Relaxed structures from a DFT study of these cases:
- H2 adsorbed on a full inhibitor layer of (dimethylamino)dimethyl(octyl)silane (bound by SiMe2(nOct)(NMe2) + H* → SiC10H23* + C2H7N; 2.7 per nm²) on amorphous Al2O3 with 7.2 OH per nm²
- the reaction C10H23OSi* + H2 → C10H24OSi + H* at a full inhibitor layer of (dimethylamino)dimethyl(octyl)silane (bound by SiMe2(nOct)(NMe2) + H* → SiC10H23* + C2H7N; 2.7 per nm²) on amorphous Al2O3 with 7.2 OH per nm²
- the reaction C10H23Si* + H2 → C10H24Si + H* at a full inhibitor layer of (dimethylamino)dimethyl(octyl)silane (bound by SiMe2(nOct)(NMe2) + H* → SiC10H23* + C2H7N; 2.7 per nm²) on amorphous Al2O3 with 7.2 OH per nm²

They can include metastable forms and reference structures, such as a clean host or a free molecule. Learned potentials proposed many of the starting structures, and made any amorphous part.

A slab (Al36C30H82O61Si3), relaxed in r2SCAN+rVV10 with the first 52 atoms held:
212
Lattice="10.3634 0 0 -0.0736 10.699 0 0 0 37.5" pbc="T T F"
H 0.559 4.656 6
H 9.607 0.713 6.199
H 5.632 10.403 6.731
O 0.467 5.129 6.829
O 9.748 10.666 6.761
H 9.216 6.821 7.071
O 5.081 10.394 7.52
H 5.85 3.325 7.611
H 1.074 0.032 7.696
O 8.667 6.339 7.703
O 9.895 2.857 7.856
O 7.309 9.059 7.923
O 7.394 1.112 8.008
O 5.21 2.731 8.013
O 2.407 3.369 8.13
Al 9.449 4.684 8.081
Al 1.776 5.05 8.104
O 2.843 6.349 8.106
Al 8.641 10.293 8.097
O 1.708 0.529 8.281
Al 1.059 2.227 8.485
Al 5.694 1.061 8.626
O 7.882 4.029 8.639
O 9.609 8.793 8.656
Al 8.473 2.212 8.85
Al 5.698 9.097 8.78
Al 8.071 7.672 8.858
O 3.776 9.044 9.201
Al 3.864 3.176 9.336
O 0.419 4.942 9.326
O 9.387 0.712 9.424
Al 3.141 7.388 9.432
O 4.031 1.361 9.509
O 6.329 7.542 9.528
Al 2.936 10.63 9.5
O 5.972 10.427 9.972
Al 6.879 4.149 10.114
O 0.801 2.328 10.245
O 5.134 4.168 10.174
Al 10.305 8.272 10.16
O 1.593 7.613 10.329
O 9.011 7.104 10.36
O 7.605 2.534 10.503
O 2.728 4.054 10.619
Al 0.226 0.58 10.739
O 4.096 6.629 10.674
Al 0.954 4.024 10.782
O 1.936 10.629 10.955
O 7.274 5.504 11.122
Al 5.875 6.843 11.183
O 9.971 9.604 11.252
Al 4.009 4.947 11.604
Al 5.884 10.123 11.642
Al 8.888 5.93 11.699
O 10.051 4.544 11.95
Al 8.017 1.817 12.088
Al 1.995 7.276 12.09
O 9.743 1.319 12.222
O 6.377 8.454 12.191
O 4.384 10.525 12.509
O 6.883 0.558 12.573
O 2.469 5.649 12.555
O 5.237 5.968 12.613
O 0.276 7.437 12.679
Al 2.544 10.386 12.693
O 4.527 3.559 12.752
Al 10.088 9.133 12.898
O 2.733 8.535 13.087
O 7.642 3.12 13.186
O 2.304 1.418 13.308
O 8.613 5.934 13.507
O 0.871 10.222 13.549
Al 0.393 1.201 13.732
Al 3.494 2.578 13.798
Al 6.015 3.329 13.778
Al 9.666 4.36 13.807
Al 7.071 8.519 13.87
Al 5.34 0.234 14.043
O 8.822 8.625 13.977
Al 2.263 5.353 14.3
Al 5.136 6.14 14.315
O 0.293 2.912 14.355
O 5.063 1.909 14.494
O 0.543 5.511 14.522
Al 9.973 7.046 14.459
H 1.249 3.25 14.65
O 2.617 3.727 14.749
O 3.496 6.557 14.84
O 6.495 7.152 14.79
O 6.617 10.004 14.783
O 6.048 4.715 14.9
O 3.883 9.972 14.933
O 9.397 0.925 14.966
Al 2.856 8.307 14.977
Al 7.637 5.63 15.092
O 1.006 8.034 15.225
O 8.651 4.15 15.343
Al 8.02 10.676 15.688
Al 9.161 2.534 15.878
O 8.857 6.748 15.943
H 3.89 10.114 15.892
H 2.024 0.721 16.017
H 0.887 8.197 16.172
H 8.53 7.595 16.299
H 1.578 1.157 16.43
O 7.592 1.597 16.376
O 3.054 8.424 16.749
O 8.39 9.469 16.858
H 2.44 4.295 16.996
H 4.517 6.058 16.986
H 6.983 1.814 17.085
H 1.102 5.457 17.09
O 10.123 2.611 17.287
H 6.021 6.908 17.304
H 5.858 9.782 17.367
H 5.58 3.932 17.7
C 1.7 4.74 17.663
C 5.061 6.622 17.753
H 0.889 9.827 17.84
Si 4.038 8.191 18.023
H 7.065 4.784 18.091
H 0.656 8.093 18.144
H 4.463 10.624 18.096
C 5.107 9.737 18.16
Si 0.603 3.424 18.414
H 2.234 5.293 18.44
Si 8.88 9.344 18.423
C 6.109 4.445 18.517
C 0.356 9.098 18.457
H 2.49 1.83 18.658
H 8.306 6.936 18.664
C 5.304 5.676 18.929
H 9.201 0.983 19.078
H 5.63 9.8 19.118
H 4.735 2.157 19.228
H 9.015 4.756 19.168
C 8.082 7.857 19.21
H 7.531 0.5 19.255
C 1.681 2.179 19.305
H 4.342 5.362 19.347
H 7 7.958 19.276
C 8.559 0.168 19.433
H 7.16 2.754 19.355
H 0.729 9.211 19.477
H 1.109 1.301 19.615
C 6.381 3.465 19.657
C 9.861 4.278 19.673
H 5.836 6.183 19.742
H 2.436 7.261 19.74
C 3.203 8.034 19.691
H 0.457 6.196 19.836
H 2.759 8.976 20.015
C 5.143 2.692 20.096
H 2.144 2.605 20.198
H 8.467 7.733 20.225
H 9.427 3.533 20.346
H 4.359 3.389 20.41
H 3.976 7.773 20.422
H 6.804 4.011 20.51
C 0.276 5.325 20.476
H 3.811 0.358 20.67
H 1.275 4.943 20.735
H 6.213 1.018 20.923
C 8.709 10.626 20.936
H 9.547 9.931 21.094
C 5.4 1.692 21.216
H 9.988 1.641 21.282
H 7.834 10.12 21.364
C 4.177 0.857 21.574
H 8.286 1.929 21.575
H 8.968 6.165 21.555
C 9.09 1.197 21.718
H 0.604 7.71 21.696
C 9.982 5.803 21.765
H 3.367 1.519 21.898
H 5.756 2.223 22.109
H 5.18 9.836 22.339
H 0.89 2.88 22.418
C 0.45 6.898 22.421
H 9.865 4.957 22.453
H 1.453 6.5 22.629
H 2.921 4.332 22.724
C 4.387 10.522 22.654
H 3.504 9.922 22.883
C 9.311 0.959 23.205
H 9.994 0.109 23.328
H 1.565 1.649 23.465
C 0.929 2.545 23.462
H 9.284 7.983 23.482
H 4.79 0.301 23.581
H 1.089 9.254 23.618
H 8.365 0.659 23.67
C 10.237 7.485 23.701
H 9.223 3.024 23.836
H 3.649 3.139 23.798
C 2.976 4.001 23.765
C 9.895 2.163 23.943
C 1.595 3.634 24.293
H 0.955 4.524 24.302
H 3.434 4.804 24.345
H 10.005 6.68 24.41
C 0.831 8.477 24.35
H 1.774 7.967 24.584
H 9.939 1.941 25.015
H 1.671 3.302 25.334
H 9.693 9.612 25.388
H 1.52 0.265 25.452
C 0.291 9.138 25.611
C 1.254 10.172 26.18
H 0.084 8.368 26.362
H 2.216 9.716 26.43
H 0.861 10.639 27.085

A slab (Al36C30H82O61Si3), relaxed in r2SCAN+rVV10 with the first 52 atoms held:
212
Lattice="10.3634 0 0 -0.0736 10.699 0 0 0 37.5" pbc="T T F"
H 0.559 4.656 6
H 9.607 0.713 6.199
H 5.632 10.403 6.731
O 0.467 5.129 6.829
O 9.748 10.666 6.761
H 9.216 6.821 7.071
O 5.081 10.394 7.52
H 5.85 3.325 7.611
H 1.074 0.032 7.696
O 8.667 6.339 7.703
O 9.895 2.857 7.856
O 7.309 9.059 7.923
O 7.394 1.112 8.008
O 5.21 2.731 8.013
O 2.407 3.369 8.13
Al 9.449 4.684 8.081
Al 1.776 5.05 8.104
O 2.843 6.349 8.106
Al 8.641 10.293 8.097
O 1.708 0.529 8.281
Al 1.059 2.227 8.485
Al 5.694 1.061 8.626
O 7.882 4.029 8.639
O 9.609 8.793 8.656
Al 8.473 2.212 8.85
Al 5.698 9.097 8.78
Al 8.071 7.672 8.858
O 3.776 9.044 9.201
Al 3.864 3.176 9.336
O 0.419 4.942 9.326
O 9.387 0.712 9.424
Al 3.141 7.388 9.432
O 4.031 1.361 9.509
O 6.329 7.542 9.528
Al 2.936 10.63 9.5
O 5.972 10.427 9.972
Al 6.879 4.149 10.114
O 0.801 2.328 10.245
O 5.134 4.168 10.174
Al 10.305 8.272 10.16
O 1.593 7.613 10.329
O 9.011 7.104 10.36
O 7.605 2.534 10.503
O 2.728 4.054 10.619
Al 0.226 0.58 10.739
O 4.096 6.629 10.674
Al 0.954 4.024 10.782
O 1.936 10.629 10.955
O 7.274 5.504 11.122
Al 5.875 6.843 11.183
O 9.971 9.604 11.252
Al 4.009 4.947 11.604
Al 5.884 10.123 11.642
Al 8.888 5.931 11.699
O 10.051 4.545 11.951
Al 8.017 1.817 12.088
Al 1.994 7.275 12.089
O 9.743 1.32 12.22
O 6.378 8.454 12.192
O 4.384 10.524 12.509
O 6.882 0.559 12.573
O 2.468 5.648 12.554
O 5.238 5.967 12.614
O 0.276 7.438 12.679
Al 2.544 10.385 12.691
O 4.526 3.56 12.755
Al 10.087 9.133 12.898
O 2.733 8.534 13.086
O 7.642 3.12 13.186
O 2.304 1.418 13.306
O 8.613 5.935 13.509
O 0.873 10.221 13.547
Al 0.394 1.2 13.728
Al 3.493 2.578 13.8
Al 6.016 3.328 13.78
Al 9.668 4.363 13.806
Al 7.071 8.52 13.872
Al 5.339 0.233 14.043
O 8.822 8.625 13.98
Al 2.264 5.352 14.299
Al 5.137 6.139 14.316
O 0.292 2.912 14.351
O 5.062 1.909 14.496
O 0.545 5.513 14.523
Al 9.972 7.048 14.461
H 1.249 3.25 14.65
O 2.614 3.726 14.751
O 3.496 6.555 14.838
O 6.496 7.152 14.791
O 6.616 10.006 14.784
O 6.051 4.714 14.903
O 3.884 9.969 14.934
O 9.397 0.923 14.959
Al 2.856 8.305 14.974
Al 7.639 5.631 15.093
O 1.004 8.036 15.225
O 8.656 4.152 15.346
Al 8.017 10.684 15.687
Al 9.174 2.533 15.867
O 8.857 6.749 15.947
H 3.891 10.107 15.894
H 2.06 0.745 16.019
H 0.89 8.201 16.172
H 8.53 7.594 16.307
H 1.599 1.173 16.425
O 7.598 1.611 16.37
O 3.051 8.416 16.744
O 8.381 9.492 16.872
H 2.463 4.308 17.022
H 4.496 6.018 16.998
H 6.985 1.838 17.071
H 1.122 5.469 17.108
O 10.162 2.59 17.259
H 6.007 6.865 17.303
H 5.828 9.776 17.402
C 1.709 4.743 17.681
H 5.408 3.831 17.839
C 5.044 6.591 17.755
H 0.856 9.923 17.827
Si 4.019 8.16 18.025
H 6.945 4.651 18.063
H 0.674 8.195 18.182
C 5.081 9.708 18.198
H 4.431 10.591 18.155
Si 0.605 3.418 18.401
Si 8.869 9.396 18.438
H 2.227 5.283 18.477
C 0.352 9.2 18.472
C 6.01 4.383 18.576
H 2.511 1.865 18.716
H 8.374 6.974 18.704
C 5.278 5.669 18.952
H 9.142 1.042 19.086
H 8.981 4.732 19.051
C 8.097 7.895 19.224
H 7.01 7.96 19.243
H 5.608 9.754 19.154
H 7.48 0.527 19.279
C 1.67 2.193 19.335
C 8.516 0.217 19.447
H 4.316 5.417 19.408
H 7.048 2.717 19.483
H 0.731 9.352 19.485
H 1.099 1.302 19.608
C 9.796 4.252 19.605
H 4.658 2.151 19.68
H 5.855 6.181 19.732
H 2.38 7.187 19.674
C 3.147 7.962 19.668
C 6.332 3.494 19.776
H 0.363 6.174 19.878
H 2.692 8.894 20
H 9.323 3.49 20.231
H 2.087 2.617 20.251
H 8.444 7.803 20.256
C 5.112 2.834 20.408
H 3.899 7.685 20.415
H 6.853 4.098 20.531
C 0.134 5.29 20.485
H 3.45 0.422 20.611
H 4.35 3.592 20.625
H 1.109 4.91 20.826
C 8.676 10.68 20.951
H 9.508 9.98 21.111
H 10.006 1.655 21.371
H 8.714 6.075 21.406
H 7.797 10.182 21.379
H 6.175 1.307 21.5
H 8.299 2.011 21.53
C 3.709 0.209 21.649
H 4.399 10.126 21.649
C 9.059 1.25 21.738
C 5.431 2.088 21.7
C 9.711 5.734 21.711
H 0.32 7.65 21.776
H 2.743 10.498 22.131
C 4.21 1.455 22.367
H 3.407 2.199 22.42
H 5.905 2.79 22.396
H 9.545 4.874 22.372
C 0.075 6.836 22.471
H 0.727 3.003 22.709
H 1.041 6.446 22.817
C 9.138 1.015 23.239
H 2.594 4.62 23.301
H 8.796 7.958 23.298
H 9.843 0.199 23.437
H 4.454 1.198 23.403
H 8.16 0.668 23.593
C 9.676 7.409 23.658
C 0.626 2.706 23.76
H 8.867 3.068 23.839
H 1.314 1.861 23.902
H 0.617 9.105 23.861
C 9.563 2.243 24.041
H 9.29 6.594 24.283
C 2.483 4.337 24.352
H 0.365 4.702 24.504
C 0.178 8.331 24.506
H 3.207 3.545 24.555
C 1.063 3.869 24.642
H 1.028 7.761 24.902
H 2.753 5.203 24.959
H 9.47 2.023 25.111
H 8.923 9.521 25.266
H 0.978 3.575 25.695
C 9.801 8.996 25.658
H 0.754 0.068 25.772
H 9.418 8.224 26.334
C 0.317 9.971 26.428
H 1.192 9.465 26.845
H 10.142 10.44 27.253

A slab (Al36C30H80O61Si3), relaxed in r2SCAN+rVV10 with the first 52 atoms held:
210
Lattice="10.3634 0 0 -0.0736 10.699 0 0 0 37.5" pbc="T T F"
H 0.559 4.656 6
H 9.607 0.713 6.199
H 5.632 10.403 6.731
O 0.467 5.129 6.829
O 9.748 10.666 6.761
H 9.216 6.821 7.071
O 5.081 10.394 7.52
H 5.85 3.325 7.611
H 1.074 0.032 7.696
O 8.667 6.339 7.703
O 9.895 2.857 7.856
O 7.309 9.059 7.923
O 7.394 1.112 8.008
O 5.21 2.731 8.013
O 2.407 3.369 8.13
Al 9.449 4.684 8.081
Al 1.776 5.05 8.104
O 2.843 6.349 8.106
Al 8.641 10.293 8.097
O 1.708 0.529 8.281
Al 1.059 2.227 8.485
Al 5.694 1.061 8.626
O 7.882 4.029 8.639
O 9.609 8.793 8.656
Al 8.473 2.212 8.85
Al 5.698 9.097 8.78
Al 8.071 7.672 8.858
O 3.776 9.044 9.201
Al 3.864 3.176 9.336
O 0.419 4.942 9.326
O 9.387 0.712 9.424
Al 3.141 7.388 9.432
O 4.031 1.361 9.509
O 6.329 7.542 9.528
Al 2.936 10.63 9.5
O 5.972 10.427 9.972
Al 6.879 4.149 10.114
O 0.801 2.328 10.245
O 5.134 4.168 10.174
Al 10.305 8.272 10.16
O 1.593 7.613 10.329
O 9.011 7.104 10.36
O 7.605 2.534 10.503
O 2.728 4.054 10.619
Al 0.226 0.58 10.739
O 4.096 6.629 10.674
Al 0.954 4.024 10.782
O 1.936 10.629 10.955
O 7.274 5.504 11.122
Al 5.875 6.843 11.183
O 9.971 9.604 11.252
Al 4.009 4.947 11.604
Al 5.885 10.124 11.643
Al 8.888 5.93 11.699
O 10.05 4.544 11.95
Al 8.016 1.816 12.086
Al 1.995 7.275 12.09
O 9.742 1.321 12.218
O 6.376 8.452 12.19
O 4.385 10.524 12.511
O 6.888 0.556 12.571
O 2.469 5.648 12.555
O 5.237 5.966 12.613
O 0.276 7.437 12.679
Al 2.543 10.383 12.699
O 4.527 3.556 12.75
Al 10.085 9.131 12.897
O 2.734 8.533 13.088
O 7.642 3.12 13.183
O 2.302 1.415 13.32
O 8.613 5.934 13.507
O 0.869 10.22 13.547
Al 0.389 1.201 13.724
Al 3.495 2.578 13.798
Al 6.016 3.328 13.777
Al 9.665 4.36 13.805
Al 7.069 8.518 13.869
Al 5.332 0.232 14.049
O 8.82 8.626 13.978
O 0.292 2.911 14.35
Al 2.263 5.352 14.301
Al 5.136 6.139 14.315
O 5.063 1.91 14.495
O 0.543 5.51 14.521
Al 9.973 7.045 14.46
H 1.246 3.249 14.646
O 2.617 3.726 14.748
O 3.496 6.556 14.84
O 6.495 7.151 14.789
O 6.611 10.003 14.782
O 6.049 4.713 14.9
O 3.859 9.989 14.932
O 9.404 0.921 14.964
Al 2.857 8.307 14.979
Al 7.638 5.629 15.092
O 1.007 8.033 15.227
O 8.652 4.148 15.341
Al 8.02 10.675 15.682
Al 9.168 2.532 15.875
O 8.857 6.747 15.942
H 3.841 10.147 15.888
H 0.884 8.2 16.172
H 8.529 7.594 16.299
O 7.596 1.597 16.369
O 3.069 8.423 16.748
O 8.389 9.469 16.854
H 2.468 4.298 16.985
H 4.541 6.054 16.988
H 6.99 1.814 17.081
H 1.127 5.456 17.094
O 10.134 2.61 17.277
H 6.04 6.914 17.308
H 5.867 9.781 17.373
H 5.609 3.938 17.708
C 1.726 4.733 17.657
C 5.08 6.623 17.755
H 0.872 9.918 17.753
Si 4.05 8.189 18.024
H 7.091 4.793 18.103
H 0.729 8.186 18.126
H 4.487 10.621 18.13
C 5.124 9.728 18.173
Si 0.633 3.407 18.397
H 2.259 5.276 18.441
C 0.391 9.188 18.41
Si 8.906 9.363 18.411
C 6.135 4.452 18.526
H 2.471 1.761 18.563
H 8.401 6.939 18.656
C 5.326 5.682 18.934
H 9.192 1 19.076
H 5.656 9.77 19.127
H 4.746 2.179 19.242
H 9.051 4.732 19.169
C 8.159 7.853 19.204
H 7.528 0.494 19.258
C 1.717 2.147 19.256
H 7.074 7.929 19.277
C 8.561 0.175 19.429
H 7.18 2.758 19.363
H 4.365 5.366 19.352
H 0.786 9.356 19.414
H 1.136 1.293 19.612
C 6.405 3.473 19.667
C 9.901 4.255 19.67
H 5.855 6.194 19.746
H 2.428 7.26 19.722
C 3.205 8.025 19.685
H 0.494 6.174 19.831
H 2.767 8.969 20.015
H 2.247 2.57 20.111
C 5.165 2.706 20.11
H 8.552 7.738 20.217
H 9.469 3.509 20.343
H 4.387 3.407 20.433
H 3.968 7.75 20.42
H 6.833 4.018 20.519
C 0.312 5.304 20.473
H 3.827 0.369 20.676
H 1.31 4.924 20.736
H 6.23 1.023 20.926
C 8.722 10.626 20.93
H 9.561 9.93 21.079
C 5.42 1.699 21.224
H 10.01 1.634 21.277
H 7.85 10.119 21.362
H 8.998 6.142 21.542
C 4.194 0.867 21.58
H 8.311 1.93 21.576
C 9.111 1.193 21.715
H 0.625 7.696 21.688
C 10.012 5.785 21.757
H 3.386 1.531 21.904
H 5.781 2.224 22.119
H 5.189 9.841 22.344
H 0.922 2.865 22.417
H 9.894 4.941 22.448
C 0.473 6.885 22.413
H 1.477 6.492 22.624
H 2.947 4.326 22.727
C 4.4 10.53 22.66
H 3.514 9.934 22.889
C 9.336 0.951 23.2
H 10.019 0.101 23.32
H 1.593 1.639 23.472
C 0.956 2.535 23.462
H 9.301 7.968 23.468
H 4.805 0.307 23.587
H 1.106 9.24 23.615
H 8.391 0.65 23.667
C 10.254 7.471 23.691
H 9.251 3.016 23.832
H 3.675 3.137 23.807
C 3 3.997 23.77
C 9.921 2.154 23.939
C 1.618 3.627 24.292
H 0.976 4.515 24.297
H 3.453 4.803 24.35
C 0.844 8.463 24.345
H 10.02 6.665 24.399
H 1.787 7.954 24.584
H 9.963 1.932 25.012
H 1.69 3.298 25.335
H 9.7 9.598 25.374
H 1.53 0.25 25.45
C 0.298 9.124 25.603
C 1.257 10.158 26.178
H 0.086 8.354 26.353
H 2.216 9.702 26.436
H 0.857 10.627 27.079

A slab (Al36C20H58O60Si2), relaxed in r2SCAN+rVV10 with the first 52 atoms held:
176
Lattice="10.3634 0 0 -0.0736 10.699 0 0 0 37.5" pbc="T T F"
H 0.559 4.656 6
H 9.607 0.713 6.199
H 5.632 10.403 6.731
O 0.467 5.129 6.829
O 9.748 10.666 6.761
H 9.216 6.821 7.071
O 5.081 10.394 7.52
H 5.85 3.325 7.611
H 1.074 0.032 7.696
O 8.667 6.339 7.703
O 9.895 2.857 7.856
O 7.309 9.059 7.923
O 7.394 1.112 8.008
O 5.21 2.731 8.013
O 2.407 3.369 8.13
Al 9.449 4.684 8.081
Al 1.776 5.05 8.104
O 2.843 6.349 8.106
Al 8.641 10.293 8.097
O 1.708 0.529 8.281
Al 1.059 2.227 8.485
Al 5.694 1.061 8.626
O 7.882 4.029 8.639
O 9.609 8.793 8.656
Al 8.473 2.212 8.85
Al 5.698 9.097 8.78
Al 8.071 7.672 8.858
O 3.776 9.044 9.201
Al 3.864 3.176 9.336
O 0.419 4.942 9.326
O 9.387 0.712 9.424
Al 3.141 7.388 9.432
O 4.031 1.361 9.509
O 6.329 7.542 9.528
Al 2.936 10.63 9.5
O 5.972 10.427 9.972
Al 6.879 4.149 10.114
O 0.801 2.328 10.245
O 5.134 4.168 10.174
Al 10.305 8.272 10.16
O 1.593 7.613 10.329
O 9.011 7.104 10.36
O 7.605 2.534 10.503
O 2.728 4.054 10.619
Al 0.226 0.58 10.739
O 4.096 6.629 10.674
Al 0.954 4.024 10.782
O 1.936 10.629 10.955
O 7.274 5.504 11.122
Al 5.875 6.843 11.183
O 9.971 9.604 11.252
Al 4.009 4.947 11.604
Al 5.886 10.119 11.64
Al 8.891 5.931 11.697
O 10.049 4.541 11.946
Al 8.016 1.82 12.088
Al 1.992 7.267 12.086
O 9.742 1.321 12.216
O 6.378 8.452 12.195
O 4.388 10.53 12.498
O 6.876 0.565 12.574
O 2.478 5.649 12.571
O 5.236 5.974 12.622
O 0.269 7.424 12.664
Al 2.554 10.39 12.689
O 4.522 3.565 12.758
Al 10.091 9.123 12.898
O 2.731 8.533 13.072
O 7.642 3.128 13.18
O 2.308 1.418 13.321
O 8.605 5.924 13.504
O 0.879 10.215 13.538
Al 0.4 1.196 13.716
Al 3.496 2.584 13.813
Al 6.016 3.339 13.779
Al 9.661 4.348 13.799
Al 7.066 8.512 13.881
Al 5.369 0.25 14.026
O 8.819 8.61 13.969
O 0.294 2.905 14.346
Al 2.263 5.356 14.32
Al 5.126 6.148 14.328
Al 9.957 7.027 14.445
O 5.074 1.919 14.492
O 0.538 5.5 14.508
H 1.247 3.248 14.654
O 2.613 3.727 14.77
O 6.491 7.149 14.812
O 6.634 10.008 14.781
O 9.416 0.905 14.944
O 6.044 4.717 14.913
O 3.491 6.569 14.876
Al 2.834 8.333 14.945
O 3.911 9.992 14.905
Al 7.639 5.619 15.088
O 0.973 8.014 15.202
O 8.654 4.135 15.343
Al 8.047 10.66 15.683
Al 9.2 2.514 15.856
O 8.854 6.73 15.938
H 3.874 10.131 15.861
H 0.83 8.233 16.132
H 8.539 7.587 16.283
O 7.622 1.587 16.36
H 2.955 8.57 16.561
O 8.448 9.461 16.847
H 7.034 1.812 17.081
H 0.907 5.46 17.082
O 10.195 2.549 17.241
H 2.363 4.457 17.191
C 1.513 4.845 17.756
Si 0.466 3.45 18.436
H 7.198 7.031 18.409
H 10.197 7.442 18.367
H 6.088 8.405 18.406
H 1.901 5.493 18.546
Si 8.44 9.185 18.469
H 0.545 9.044 18.636
H 8.885 4.891 18.811
C 7.021 8.024 18.833
H 2.314 1.877 18.911
C 10.072 8.39 18.901
H 7.383 0.596 19.081
H 9.125 0.757 19.164
C 8.296 0.086 19.422
C 1.524 2.341 19.508
C 9.454 4.212 19.463
H 8.751 3.429 19.776
H 6.864 7.891 19.906
H 0.936 1.535 19.956
H 10.155 8.166 19.968
H 2.004 2.894 20.32
H 0.308 5.75 20.367
C 9.955 4.983 20.686
H 8.243 6.273 20.832
C 8.14 10.586 20.94
H 7.227 10.031 21.184
H 0.155 4.309 21.344
H 8.97 9.955 21.283
H 7.467 1.867 21.364
C 8.857 5.658 21.5
H 9.197 1.684 21.588
C 8.235 1.183 21.746
H 8.186 4.892 21.912
H 10.064 7.292 22.203
C 9.409 6.519 22.627
H 7.713 7.828 22.853
C 7.996 0.935 23.231
H 9.935 3.021 23.277
H 10.053 5.906 23.267
H 6.992 0.513 23.353
C 8.342 7.185 23.484
H 8.692 0.161 23.579
H 7.495 2.969 23.755
H 7.674 6.42 23.897
C 8.141 2.162 24.126
H 9.579 8.792 24.195
C 9.572 2.672 24.25
H 10.225 1.838 24.539
H 1.206 4.602 24.454
C 8.93 8.014 24.618
H 7.186 9.237 24.89
H 9.085 4.638 24.968
H 7.772 1.915 25.128
H 9.585 7.379 25.229
C 9.723 3.798 25.265
C 0.8 4.269 25.413
C 7.881 8.662 25.511
H 1.439 3.459 25.774
H 7.283 7.88 25.99
H 0.885 5.1 26.115
H 9.047 10.391 26.108
H 9.345 3.46 26.236
C 8.492 9.57 26.57
H 9.19 9.017 27.202
H 7.73 10.007 27.218

A molecule (C10H24OSi), relaxed in r2SCAN+rVV10:
36
C10H24OSi
O -3.16 2.938 -3.189
Si -2.037 2.317 -2.137
C -2.142 3.189 -0.488
H -3.139 3.088 -0.053
H -1.934 4.257 -0.594
H -1.423 2.787 0.23
C -0.331 2.551 -2.865
H 0.452 2.151 -2.219
H -0.251 2.053 -3.833
H -0.113 3.612 -3.018
C 3.669 -2.959 3.46
C 3.264 -2.156 2.231
C 1.754 -2.045 2.068
C 1.335 -1.244 0.843
C -0.175 -1.134 0.679
C -0.593 -0.329 -0.544
C -2.105 -0.208 -0.697
C -2.545 0.523 -1.97
H 3.278 -2.502 4.372
H 4.753 -3.026 3.559
H 3.276 -3.977 3.408
H 3.694 -1.15 2.289
H 3.69 -2.616 1.332
H 1.321 -3.051 2.009
H 1.326 -1.584 2.967
H 1.766 -0.237 0.903
H 1.764 -1.703 -0.056
H -0.606 -0.676 1.577
H -0.608 -2.14 0.614
H -0.146 0.67 -0.48
H -0.172 -0.789 -1.447
H -2.51 0.306 0.182
H -2.538 -1.214 -0.682
H -2.194 -0.024 -2.854
H -3.638 0.52 -2.039
H -2.984 3.804 -3.559
